Within B3LYP-D4/C-PCM with no outer waters, aqueous [Ni(NH2OH)2(H2O)4]²⁺ (octahedral, triplet, ligand bound by 2 amine N, protonated at O on N ×2; ligand, in any protonation state: hydroxylamine) is found to have a Ni–N(amine) distance of 2.093 Å, a minimum Ni–O(H2O) bond distance of 2.106 Å and a longest Ni–OH2 bond length of 2.112 Å. aqueous [Ni(C3H5NO2S)(H2O)3] (octahedral, triplet, ligand bound by 1 amine N, 1 carboxyl O and 1 thiol S; ligand, in any protonation state: L-cysteinate) was studied in B3LYP-D4/C-PCM with no outer waters, where its Ni–N(amine) distance equals 2.084 Å, its distance from the Ni center to the coordinated carboxyl oxygen equals 2.088 Å, its bond length from Ni to the ligand's thiol S equals 2.403 Å, its minimum Ni–O(H2O) bond distance equals 2.140 Å and its longest Ni–OH2 bond length equals 2.169 Å.